crystal, case, method, remark, result
an isolated pair of neutral Cd and Sb atoms, "lowest electronic state found, relative to the separate atoms", scalar-relativistic PBE0, not checked against measurements, interaction energy (0.35 Å apart) 9152.6 eV; interaction energy (0.4 Å apart) 6352.5 eV; interaction energy (0.45 Å apart) 4613.8 eV; interaction energy (0.5 Å apart) 3437.5 eV; interaction energy (0.6 Å apart) 1955.4 eV; interaction energy (0.7 Å apart) 1131.5 eV
neutral Xe atom interacting with a neutral Re atom in vacuum, "lowest electronic state found, relative to the separate atoms", scalar-relativistic MP2, "not checked against measurements; lacks spin-orbit coupling, which matters here", interaction energy (2 Å apart) 7.053 eV; interaction energy (2.2 Å apart) 3.607 eV; interaction energy (2.4 Å apart) 1.981 eV; interaction energy (2.6 Å apart) 1.185 eV; interaction energy (2.8 Å apart) 0.724 eV; interaction energy (3 Å apart) 0.431 eV
neutral Be atom interacting with a neutral Rb atom in vacuum, "lowest electronic state found, relative to the separate atoms", scalar-relativistic LDA, not checked against measurements, interaction energy (1.4 Å apart) 10.01 eV; interaction energy (1.5 Å apart) 7.425 eV; interaction energy (1.6 Å apart) 5.667 eV; interaction energy (1.8 Å apart) 3.471 eV; interaction energy (2 Å apart) 2.128 eV; interaction energy (2.2 Å apart) 1.239 eV
an isolated pair of neutral Mg and Rb atoms, "lowest electronic state found, relative to the separate atoms", scalar-relativistic LDA, not checked against measurements, interaction energy (0.5 Å apart) 929.0 eV; interaction energy (0.6 Å apart) 537.4 eV; interaction energy (0.7 Å apart) 317.8 eV; interaction energy (0.8 Å apart) 199.2 eV; interaction energy (0.9 Å apart) 132.7 eV; interaction energy (1 Å apart) 92.54 eV
neutral Nb atom interacting with a neutral Tc atom in vacuum, "lowest electronic state found, relative to the separate atoms", scalar-relativistic r2SCAN, not checked against measurements; r2SCAN's free Tc atom has a configuration that isn't the lowest in CCSD(T), interaction energy (1 Å apart) 176.3 eV; interaction energy (1.1 Å apart) 102.8 eV; interaction energy (1.2 Å apart) 58.79 eV; interaction energy (1.3 Å apart) 32.02 eV; interaction energy (1.4 Å apart) 15.70 eV; interaction energy (1.5 Å apart) 5.927 eV
neutral Ar atom interacting with a neutral Ga atom in vacuum, "lowest electronic state found, relative to the separate atoms", scalar-relativistic PBE0, not checked against measurements, interaction energy (1.8 Å apart) 4.516 eV; interaction energy (2 Å apart) 2.298 eV; interaction energy (2.2 Å apart) 1.180 eV; interaction energy (2.4 Å apart) 0.598 eV; interaction energy (2.6 Å apart) 0.292 eV; interaction energy (2.8 Å apart) 0.133 eV
an isolated pair of neutral P and K atoms, "lowest electronic state found, relative to the separate atoms", scalar-relativistic Hartree-Fock, not checked against measurements, interaction energy (0.15 Å apart) 10133.9 eV; interaction energy (0.2 Å apart) 5820.6 eV; interaction energy (0.25 Å apart) 3681.7 eV; interaction energy (0.3 Å apart) 2532.2 eV; interaction energy (0.35 Å apart) 1806.7 eV; interaction energy (0.4 Å apart) 1279.9 eV
neutral Li atom interacting with a neutral Mo atom in vacuum, "lowest electronic state found, relative to the separate atoms", scalar-relativistic LDA, not checked against measurements, interaction energy (1.4 Å apart) 4.713 eV; interaction energy (1.5 Å apart) 3.499 eV; interaction energy (1.6 Å apart) 2.496 eV; interaction energy (1.8 Å apart) 0.811 eV; interaction energy (2 Å apart) -0.293 eV; interaction energy (2.2 Å apart) -0.914 eV
an isolated pair of neutral Cl and Nb atoms, "lowest electronic state found, relative to the separate atoms", scalar-relativistic MP2, not checked against measurements, interaction energy (1.4 Å apart) 18.32 eV; interaction energy (1.5 Å apart) 10.24 eV; interaction energy (2 Å apart) -3.729 eV
an isolated pair of neutral N and Os atoms, "lowest electronic state found, relative to the separate atoms", scalar-relativistic LDA, "not checked against measurements; lacks spin-orbit coupling, which matters here", interaction energy (0.8 Å apart) 129.8 eV; interaction energy (0.9 Å apart) 69.84 eV; interaction energy (1 Å apart) 35.79 eV; interaction energy (1.1 Å apart) 16.00 eV; interaction energy (1.2 Å apart) 4.397 eV; interaction energy (1.3 Å apart) -2.231 eV
neutral Ir atom interacting with a neutral Tl atom in vacuum, "lowest electronic state found, relative to the separate atoms", scalar-relativistic PBE0, "not checked against measurements; lacks spin-orbit coupling, which matters here", interaction energy (2 Å apart) 1.905 eV; interaction energy (2.2 Å apart) -0.999 eV; interaction energy (2.4 Å apart) -2.228 eV
neutral O atom interacting with a neutral Au atom in vacuum, "lowest electronic state found, relative to the separate atoms", scalar-relativistic r2SCAN, not checked against measurements, interaction energy (0.5 Å apart) 962.6 eV; interaction energy (0.6 Å apart) 524.9 eV; interaction energy (0.7 Å apart) 295.1 eV; interaction energy (0.8 Å apart) 171.6 eV; interaction energy (0.9 Å apart) 101.8 eV; interaction energy (1 Å apart) 60.29 eV
neutral Y atom interacting with a neutral Zr atom in vacuum, "lowest electronic state found, relative to the separate atoms", scalar-relativistic LDA, not checked against measurements, interaction energy (1.3 Å apart) 52.28 eV; interaction energy (1.4 Å apart) 32.78 eV; interaction energy (1.5 Å apart) 19.91 eV; interaction energy (1.6 Å apart) 11.28 eV; interaction energy (1.8 Å apart) 1.857 eV; interaction energy (2 Å apart) -1.673 eV
neutral Rb atom interacting with a neutral Bi atom in vacuum, "lowest electronic state found, relative to the separate atoms", scalar-relativistic r2SCAN, "not checked against measurements; lacks spin-orbit coupling, which matters here", interaction energy (3 Å apart) -0.650 eV
an isolated pair of neutral Mn and Nb atoms, "lowest electronic state found, relative to the separate atoms", scalar-relativistic MP2, "not checked against measurements; less sure, as one determinant describes the pair poorly", interaction energy (1.1 Å apart) 48.81 eV
neutral Be atom interacting with a neutral Tl atom in vacuum, "lowest electronic state found, relative to the separate atoms", scalar-relativistic PBE0, "not checked against measurements; lacks spin-orbit coupling, which matters here", interaction energy (0.7 Å apart) 197.4 eV; interaction energy (0.8 Å apart) 121.7 eV; interaction energy (0.9 Å apart) 76.71 eV; interaction energy (1 Å apart) 49.60 eV; interaction energy (1.1 Å apart) 32.79 eV; interaction energy (1.2 Å apart) 21.99 eV
an isolated pair of neutral Nb and W atoms, "lowest electronic state found, relative to the separate atoms", scalar-relativistic ωB97M-V, "not checked against measurements; lacks spin-orbit coupling, which matters here", interaction energy (1.8 Å apart) -1.512 eV; interaction energy (2 Å apart) -3.133 eV
an isolated pair of neutral Co and Mo atoms, "lowest electronic state found, relative to the separate atoms", scalar-relativistic LDA, not checked against measurements, interaction energy (1.2 Å apart) 30.63 eV; interaction energy (1.3 Å apart) 15.61 eV; interaction energy (1.4 Å apart) 6.750 eV; interaction energy (1.5 Å apart) 1.670 eV; interaction energy (1.6 Å apart) -1.162 eV; interaction energy (1.8 Å apart) -3.361 eV
an isolated pair of neutral O and Mo atoms, "lowest electronic state found, relative to the separate atoms", scalar-relativistic LDA, not checked against measurements, interaction energy (1 Å apart) 31.86 eV; interaction energy (1.1 Å apart) 14.78 eV; interaction energy (1.2 Å apart) 4.613 eV; interaction energy (1.3 Å apart) -1.445 eV; interaction energy (1.4 Å apart) -4.856 eV; interaction energy (1.5 Å apart) -6.530 eV
neutral Ti atom interacting with a neutral I atom in vacuum, "lowest electronic state found, relative to the separate atoms", scalar-relativistic MP2, "not checked against measurements; less sure, as one determinant describes the pair poorly", interaction energy (1.8 Å apart) 5.501 eV; interaction energy (2 Å apart) 0.395 eV
neutral In atom interacting with a neutral Pb atom in vacuum, "lowest electronic state found, relative to the separate atoms", scalar-relativistic ωB97M-V, "not checked against measurements; lacks spin-orbit coupling, which matters here", interaction energy (2 Å apart) 4.052 eV; interaction energy (2.2 Å apart) 0.925 eV; interaction energy (2.4 Å apart) -0.737 eV; interaction energy (2.6 Å apart) -1.445 eV
an isolated pair of neutral Na and Ba atoms, "lowest electronic state found, relative to the separate atoms", scalar-relativistic ωB97M-V, not checked against measurements, interaction energy (1.1 Å apart) 75.59 eV; interaction energy (1.2 Å apart) 54.14 eV; interaction energy (1.3 Å apart) 39.57 eV; interaction energy (1.4 Å apart) 29.17 eV; interaction energy (1.5 Å apart) 21.56 eV; interaction energy (1.6 Å apart) 15.86 eV
neutral Se atom interacting with a neutral Y atom in vacuum, "lowest electronic state found, relative to the separate atoms", scalar-relativistic LDA, not checked against measurements, interaction energy (0.3 Å apart) 8420.1 eV; interaction energy (0.35 Å apart) 5685.1 eV; interaction energy (0.4 Å apart) 3929.9 eV; interaction energy (0.45 Å apart) 2821.4 eV; interaction energy (0.5 Å apart) 2097.7 eV; interaction energy (0.6 Å apart) 1126.6 eV
an isolated pair of neutral Cs and Pt atoms, "lowest electronic state found, relative to the separate atoms", scalar-relativistic MP2, not checked against measurements, interaction energy (0.45 Å apart) 6290.2 eV; interaction energy (0.5 Å apart) 4552.7 eV; interaction energy (0.6 Å apart) 2545.5 eV; interaction energy (0.7 Å apart) 1471.6 eV; interaction energy (1 Å apart) 347.7 eV; interaction energy (1.1 Å apart) 219.0 eV